{"compound": "KLa2TaO6", "space_group": "#12", "method": "r²SCAN", "Ta NQCC (absolute value) [MHz]": 1714, "highest-frequency Ta NQR line [MHz]": 367}
{"compound": "BaSrGa3", "space_group": "#63", "method": "r²SCAN", "Sr NQCC (absolute value) [MHz]": 6.09, "highest-frequency Sr NQR line [MHz]": 0.974}
{"compound": "Ni2CuGa2", "space_group": "P4/mbm", "method": "r²SCAN", "Cu NQCC (absolute value) [MHz]": 5.10, "highest-frequency Cu NQR line [MHz]": 2.55, "Ga-site V_zz [×10²¹ V/m²]": -3.83, "η of the EFG at Ga": 0.06, "Ga NQCC (absolute value) [MHz]": 15.8, "highest-frequency Ga NQR line [MHz]": 7.93}
{"compound": "BiGaRh2S6", "space_group": "#11", "method": "r²SCAN", "Ga NQCC (absolute value) [MHz]": 22.7, "highest-frequency Ga NQR line [MHz]": 12.8}
{"compound": "IrZnIn4", "space_group": "#140", "method": "r²SCAN", "In NQCC (absolute value) [MHz]": 201, "highest-frequency In NQR line [MHz]": 32.6}
{"compound": "RbGdTe4", "space_group": "#125", "method": "r2SCAN+rVV10", "Gd NQCC (absolute value) [MHz]": 108, "highest-frequency Gd NQR line [MHz]": 54.2, "Te-site V_zz [×10²¹ V/m²]": 72.0, "η of the EFG at Te": 0.20}
{"compound": "ZrAu2Zn3", "space_group": "#191", "method": "r²SCAN", "Zn NQCC (absolute value) [MHz]": 8.74, "highest-frequency Zn NQR line [MHz]": 2.42}
{"compound": "SrAu3In4", "space_group": "#123", "method": "r²SCAN", "In NQCC (absolute value) [MHz]": 41.0, "highest-frequency In NQR line [MHz]": 6.56}
{"compound": "KNaTeCl6", "space_group": "#149", "method": "r2SCAN+rVV10", "Cl NQCC (absolute value) [MHz]": 33.4, "highest-frequency Cl NQR line [MHz]": 16.8}
{"compound": "Ca2ScInO5", "space_group": "#36", "method": "r²SCAN", "In NQCC (absolute value) [MHz]": 145, "highest-frequency In NQR line [MHz]": 23.5}
{"compound": "Mg2PdCu", "space_group": "P4/mmm", "method": "r²SCAN", "Pd NQCC (absolute value) [MHz]": 43.5, "highest-frequency Pd NQR line [MHz]": 13.0, "Cu-site V_zz [×10²¹ V/m²]": 0.99, "η of the EFG at Cu": 0.00, "Cu NQCC (absolute value) [MHz]": 5.28, "highest-frequency Cu NQR line [MHz]": 2.64}
{"compound": "Sr3NiIn3Ge2", "space_group": "#189", "method": "r²SCAN", "Ni NQCC (absolute value) [MHz]": 13.6, "highest-frequency Ni NQR line [MHz]": 6.79, "In-site V_zz [×10²¹ V/m²]": -10.0, "η of the EFG at In": 0.12, "In NQCC (absolute value) [MHz]": 187, "highest-frequency In NQR line [MHz]": 31.2}